Simulation summary

r2SCAN meta-GGA gives zinc beryllium selenide (ZnBeSe2) in Pna21, no. 33 (remark: signs depend on the cell's orientation) a piezoelectric stress coefficient (e15) of 0.00 C/m², a piezoelectric stress coefficient (e24) of -0.01 C/m², a piezoelectric stress coefficient (e31) of 0.00 C/m², a piezoelectric stress coefficient (e32) of 0.00 C/m² and a piezoelectric stress coefficient (e33) of 0.13 C/m².